Calculated properties

We ran r2SCAN meta-GGA on an interstitially incorporated O2 molecule in underdense amorphous InGaZnO4 (density 4.75 g cm⁻³) (charge -1, as a superoxide ion, with O bonded to Zn at 2.09 Å, In at 2.23 Å, and O bonded to no metal) (remark: a learned potential made the glass) and found that its interatomic distance in the O–O bond is 1.333 Å, its highest harmonic frequency from a partial Hessian of the defect atoms only is 1143 cm^-1 and its average Bader effective charge of the O in question is -0.38 e.